We ran ωB97M-V//ωB97X-D3(BJ) on loss of CO from gas-phase W(CO)₄⁺ to form W(CO)₃⁺ (remark: not checked against measurements; far from the other functionals) and found that its D(0 K) is 1.73 eV.

When the gas-phase reaction SiMe3Cl + H2O → SiMe2Cl(OH) + CH4 is calculated with PBE0-D3(BJ), the ΔH(298 K) of reaction is -96.9 kJ/mol and the reaction entropy ΔS_r (298 K, 1 bar) is 5 J/(mol K).